First-principles data

When KNb3O7 [Pmmm, no. 47] (wavelength: 633, thickness: 200) is calculated with PBEsol, the minimum principal-axis plasma energy ħω_p,min is 2.75 eV, the intermediate principal plasma energy normalized to the largest is 0.83, the spectral width of the transparent region above the lowest plasmon frequency is 1.16 eV, the optical reflectivity at a wavelength of 633 nm is 52 %, the plasmonic quality factor −ε1/ε2 at 633 nm is 0.67 and the CIELAB L* is 65.

We ran r2SCAN on Hf3Hg2B4 [P-3m1, no. 164] (wavelength: 1064, thickness: 10) and found that its minimum principal-axis plasma energy ħω_p,min is 2.45 eV, its intermediate principal plasma energy normalized to the largest is 1, its optical reflectivity at a wavelength of 1064 nm is 69 %, its plasmonic quality factor −ε1/ε2 at 1064 nm is 0.20, its CIELAB L* is 80 and its a* is 0.00.

We ran r²SCAN+rVV10 on Na3Cu4S4 [C2/m, no. 12] and found that its minimum principal-axis plasma energy ħω_p,min is 0.26 eV, its total solar absorptance of a smooth, flat surface is 73 %, its plasmonic quality factor −ε1/ε2 at 633 nm is 0.00 and its optical reflectivity at a wavelength of 633 nm is 16 %.

When CaYPd [Pnma, no. 62] (wavelength: 633, thickness: 10) is calculated with PBE, the minimum principal-axis plasma energy ħω_p,min is 1.74 eV, the optical reflectivity at a wavelength of 633 nm is 56 %, the plasmonic quality factor −ε1/ε2 at 633 nm is 0.48, the CIELAB L* is 76, the a* is 0.00 and the b* is 13.

We ran PBEsol on Pd2In3 [P-3m1, no. 164] (wavelength: 633, thickness: 10) and found that its minimum principal-axis plasma energy ħω_p,min is 4.78 eV, its intermediate principal plasma energy normalized to the largest is 1, its optical reflectivity at a wavelength of 633 nm is 60 %, its plasmonic quality factor −ε1/ε2 at 633 nm is 0.19, its CIELAB L* is 81 and its a* is 2.

We ran PBEsol on Lu2IrPd [Fm-3m, no. 225] (wavelength: 633, thickness: 10) and found that its minimum principal-axis plasma energy ħω_p,min is 5.82 eV, its intermediate principal plasma energy normalized to the largest is 1, its optical reflectivity at a wavelength of 633 nm is 59 %, its plasmonic quality factor −ε1/ε2 at 633 nm is 0.48, its CIELAB L* is 77 and its a* is 0.00.

When ThCr2Si2-type KNi2Se2 [I4/mmm] is calculated with r2SCAN, the minimum principal-axis plasma energy ħω_p,min is 1.81 eV, the total solar absorptance of a smooth, flat surface is 68 % and the daylight transmittance at a film thickness of 200 nm is 0.0 %.

When Sr4NiAu [Pmc21, no. 26] (wavelength: 633, thickness: 10) is calculated with PBEsol, the minimum principal-axis plasma energy ħω_p,min is 2.36 eV, the intermediate principal plasma energy normalized to the largest is 0.93, the spectral width of the transparent region above the lowest plasmon frequency is 0.00 eV, the optical reflectivity at a wavelength of 633 nm is 58 %, the plasmonic quality factor −ε1/ε2 at 633 nm is 0.63 and the CIELAB L* is 79.